DFT results

substitutional F at the O site in amorphous InGaZnO4, at an O site originally bonded to Ga at 1.89 Å, Ga at 1.89 Å, In at 2.20 Å
functional: DD-PBE0
remark: a learned potential made the glass; not checked against measurements; one site in one model
reaction energy ΔE for V_O (charge 0) + ½F2 → filled site (charge +1) with EF at the conduction band minimum (negative if favourable): -4.34 eV
reaction energy ΔE for V_O (charge +2) + ½F2 → filled site (charge +1) with EF at the conduction band minimum (negative if favourable): -4.34 eV